La2Au4InSi3 in P-4m2 / r2SCAN / CIELAB lightness: 79 / color coordinate a*: -2 / yellowness (b*): 4 / chroma (C*ab): 5
Sc5RuIr4 in P4/mmm / r2SCAN / CIELAB lightness: 76 / color coordinate a*: 6 / yellowness (b*): 19 / chroma (C*ab): 21
Sn2Ni in Fm-3m / r2SCAN / CIELAB lightness: 86 / color coordinate a*: -2 / yellowness (b*): 11 / chroma (C*ab): 11
ZnAg2Zr3 in P4/mmm / r2SCAN / CIELAB lightness: 78 / color coordinate a*: 2 / yellowness (b*): 7 / chroma (C*ab): 7
In2Zn2Pd3 in C2/m / r2SCAN / CIELAB lightness: 79 / color coordinate a*: 7 / yellowness (b*): 13 / chroma (C*ab): 15
Ir2AuSi4 in R-3m / r2SCAN / CIELAB lightness: 73 / color coordinate a*: 4 / yellowness (b*): -3 / chroma (C*ab): 5
Sr2Mg4Zn3Al in P-4m2 / r2SCAN / CIELAB lightness: 82 / color coordinate a*: 5 / yellowness (b*): 3 / chroma (C*ab): 6
YIr4Ge6 in I-42m / r2SCAN / CIELAB lightness: 72 / color coordinate a*: -3 / yellowness (b*): -2 / chroma (C*ab): 3
Pd6Sr2Ge in P-3m1 / r2SCAN / CIELAB lightness: 77 / color coordinate a*: -1 / yellowness (b*): 4 / chroma (C*ab): 4
Zn3RhLa4 in P4/mmm / r2SCAN / CIELAB lightness: 80 / color coordinate a*: -4 / yellowness (b*): -1 / chroma (C*ab): 4
In5Pd6Ca in Cmmm / r2SCAN / CIELAB lightness: 74 / color coordinate a*: 3 / yellowness (b*): 4 / chroma (C*ab): 5
KAu4In6 in P-6m2 / r2SCAN / CIELAB lightness: 88 / color coordinate a*: 2 / yellowness (b*): 1 / chroma (C*ab): 2
Ga5CoTa in P4/mmm / r2SCAN / CIELAB lightness: 76 / color coordinate a*: 0.00 / yellowness (b*): 0.00 / chroma (C*ab): 0.00
Bi2In3Ca in C2/c / r²SCAN+rVV10 / CIELAB lightness: 89 / color coordinate a*: 0.00 / yellowness (b*): 2 / chroma (C*ab): 2
rock-salt CeO / r²SCAN+U / CIELAB lightness: 75 / color coordinate a*: 7 / yellowness (b*): -6 / chroma (C*ab): 9
Ga3Rh2Sr4 in C2/m / r2SCAN / CIELAB lightness: 74 / color coordinate a*: 5 / yellowness (b*): 6 / chroma (C*ab): 8